Computed values

| formula | space group | functional | result |
|---|---|---|---|
| HfV6Ga6 | Immm | r2SCAN | plasma frequency 2.67 eV; rms Fermi velocity 2.83 ×10⁵ m/s; resistivity times mean free path 21.1 ×10⁻¹⁶ Ω m²; lowest plasma frequency 2.17 eV; highest plasma frequency 3.13 eV; resistivity times mean free path along best axis 15.5 ×10⁻¹⁶ Ω m² |
| SrScCu10 | Pmmm | r2SCAN | plasma frequency 5.10 eV; rms Fermi velocity 5.31 ×10⁵ m/s; resistivity times mean free path 11.3 ×10⁻¹⁶ Ω m²; lowest plasma frequency 3.69 eV; highest plasma frequency 6.80 eV; resistivity times mean free path along best axis 7.11 ×10⁻¹⁶ Ω m² |
| Ca₄CuIn₁₂ | Im3̄m, no. 229 | r2SCAN | plasma frequency 5.24 eV; rms Fermi velocity 7.71 ×10⁵ m/s; resistivity times mean free path 14.6 ×10⁻¹⁶ Ω m² |
| Ba2Ca6Ir | Fm-3m | r2SCAN | plasma frequency 2.32 eV; rms Fermi velocity 3.24 ×10⁵ m/s; resistivity times mean free path 32.4 ×10⁻¹⁶ Ω m²; spin polarisation of current -45 % |
| La₃PtGe₃ | C2/m, no. 12 | r2SCAN | plasma frequency 1.44 eV; rms Fermi velocity 2.44 ×10⁵ m/s; resistivity times mean free path 65.7 ×10⁻¹⁶ Ω m²; lowest plasma frequency 1.21 eV; highest plasma frequency 1.57 eV; resistivity times mean free path along best axis 56.8 ×10⁻¹⁶ Ω m² |
| YAuAl₄Si₂ | R3̄m, no. 166 | r2SCAN | plasma frequency 4.16 eV; rms Fermi velocity 8.07 ×10⁵ m/s; resistivity times mean free path 23.6 ×10⁻¹⁶ Ω m²; lowest plasma frequency 2.12 eV; highest plasma frequency 4.87 eV; resistivity times mean free path along best axis 17.2 ×10⁻¹⁶ Ω m² |
| SrAg3Ni4O12 | Im-3 | r²SCAN+U | plasma frequency 2.36 eV; rms Fermi velocity 2.78 ×10⁵ m/s; resistivity times mean free path 31.8 ×10⁻¹⁶ Ω m²; spin polarisation of current 100 % |
| Y₂ScZrSb₂ | Immm, no. 71 | r²SCAN+rVV10 | plasma frequency 2.27 eV; rms Fermi velocity 2.59 ×10⁵ m/s; resistivity times mean free path 27.2 ×10⁻¹⁶ Ω m²; lowest plasma frequency 1.94 eV; highest plasma frequency 2.49 eV; resistivity times mean free path along best axis 22.9 ×10⁻¹⁶ Ω m² |
| Nb₄VRu | P4/mmm, no. 123 | r2SCAN | plasma frequency 5.59 eV; rms Fermi velocity 4.83 ×10⁵ m/s; resistivity times mean free path 8.34 ×10⁻¹⁶ Ω m²; lowest plasma frequency 4.26 eV; highest plasma frequency 6.15 eV; resistivity times mean free path along best axis 6.76 ×10⁻¹⁶ Ω m² |
| Ca₆Rh₂Au | Immm, no. 71 | r2SCAN | plasma frequency 2.36 eV; rms Fermi velocity 3.47 ×10⁵ m/s; resistivity times mean free path 32.8 ×10⁻¹⁶ Ω m²; lowest plasma frequency 2.12 eV; highest plasma frequency 2.53 eV; resistivity times mean free path along best axis 29.4 ×10⁻¹⁶ Ω m² |
| Li₂MgPd₄Al | R3̄m, no. 166 | r2SCAN | plasma frequency 5.66 eV; rms Fermi velocity 6.92 ×10⁵ m/s; resistivity times mean free path 13.2 ×10⁻¹⁶ Ω m²; lowest plasma frequency 5.63 eV; highest plasma frequency 5.70 eV; resistivity times mean free path along best axis 13.1 ×10⁻¹⁶ Ω m² |
| RbFeCrS3 | P21/m | r2SCAN | plasma frequency 0.38 eV; rms Fermi velocity 0.97 ×10⁵ m/s; resistivity times mean free path 377 ×10⁻¹⁶ Ω m²; lowest plasma frequency 0.27 eV; highest plasma frequency 0.47 eV; resistivity times mean free path along best axis 270 ×10⁻¹⁶ Ω m² |
| LaPdSb₂ | P4/nmm, no. 129 | r²SCAN+rVV10 | plasma frequency 3.59 eV; rms Fermi velocity 4.15 ×10⁵ m/s; resistivity times mean free path 18.4 ×10⁻¹⁶ Ω m²; lowest plasma frequency 1.91 eV; highest plasma frequency 4.18 eV; resistivity times mean free path along best axis 13.9 ×10⁻¹⁶ Ω m² |
| Ba₅AuO | C2/c, no. 15 | r2SCAN | plasma frequency 1.28 eV; rms Fermi velocity 2.16 ×10⁵ m/s; resistivity times mean free path 70.7 ×10⁻¹⁶ Ω m²; lowest plasma frequency 1.18 eV; highest plasma frequency 1.33 eV; resistivity times mean free path along best axis 63.8 ×10⁻¹⁶ Ω m² |
| YRh₂B₂C | I4/mmm, no. 139 | r2SCAN | plasma frequency 4.63 eV; rms Fermi velocity 5.41 ×10⁵ m/s; resistivity times mean free path 13.6 ×10⁻¹⁶ Ω m²; lowest plasma frequency 4.34 eV; highest plasma frequency 4.77 eV; resistivity times mean free path along best axis 13.0 ×10⁻¹⁶ Ω m² |
| Sr₈Bi₅Se | I4̄, no. 82 | r²SCAN+rVV10 | plasma frequency 1.44 eV; rms Fermi velocity 2.34 ×10⁵ m/s; resistivity times mean free path 60.4 ×10⁻¹⁶ Ω m²; lowest plasma frequency 1.44 eV; highest plasma frequency 1.45 eV; resistivity times mean free path along best axis 59.3 ×10⁻¹⁶ Ω m² |